Computed values

the aqueous equilibrium [Mn(H2O)6]²⁺ + C2H8N2 ⇌ [Mn(C2H8N2)(H2O)4]²⁺ + 2 H2O, ligand, in any protonation state: ethylenediamine / ωB97M-V/SMD//B3LYP-D4 with no outer waters (remark: this method missed its lab check; the method's mean absolute error on like measurements is 8.1 log units) / log10 of the binding constant at 25 °C: 8.7 / standard Gibbs energy of reaction at 25 °C: -49.6 kJ/mol
amorphous form of InGaZnO<sub>4</sub>, O atom (neighbours Ga at 1.81 Å (which has 4 O), Ga at 1.94 Å (5 O), In at 2.07 Å (5 O)), non-defective cell, melt-quench realization 6, spectrum broadened by 1 eV, photon energies calibrated using the experimental ZnO peak / LAK with a full core hole on r2SCAN geometries (remark: such values missed their lab check; a learned potential made the glass) / onset of the O K-edge absorption (where the cross-section reaches 0.25 Mb): 532.02 eV / centroid of the O K-edge absorption (over 528 to 548 eV): 539.03 eV / peak energy of the O K-edge absorption (1st of 4 peaks): 534.3 eV / peak energy of the O K-edge absorption (2nd of 4 peaks): 536.8 eV / peak energy of the O K-edge absorption (3rd of 4 peaks): 540.4 eV / peak energy of the O K-edge absorption (4th of 4 peaks): 543.4 eV